bare monoclinic HfO2(-111), C atom (bonded to 3 H and C) of intact adsorbed EtCOOH, coverage 0.76 per nm² by r²SCAN ΔSCF on r²SCAN+rVV10 geometries (remark: its lab check passed, but had no case like this; at best metastable, as a reacted form is lower; a bond of the surface opens) → C 1s core ionization energy (relative to the vacuum level of the surface with no adsorbate, calibrated using one experimental peak) 289.84 eV
hydroxylated α-Al2O3(0001), with 15.3 bridging OH per nm², C atom (in a molecule with no bond to the surface; bonded to 2 H, C and Si) of intact adsorbed (3-aminopropyl)triethoxysilane, coverage 0.73 per nm² by PBEsol ΔSCF on r²SCAN+rVV10 geometries (remark: its lab check passed, but had no case like this) → C 1s core ionization energy (relative to the vacuum level of the surface with no adsorbate, calibrated using one experimental peak) 289.05 eV
Ru(0001) with a quarter monolayer of atomic oxygen adsorbed at hcp hollows in a (2×2) arrangement, C atom (in C13H17HfO; bonded to 3 H and C; 3.1 Å above the adsorbate-free surface's top heavy atom) of reacted Hf(MeCp)2Me(OMe) (split into C13H17HfO (on O) and CH3 (on Ru)), coverage = 0.57/nm2 by PBEsol ΔSCF on r²SCAN+rVV10 geometries (remark: its lab check passed, but had no case like this; other products may be lower) → C 1s core-level binding energy relative to EF (calibrated against one experimental peak) 284.90 eV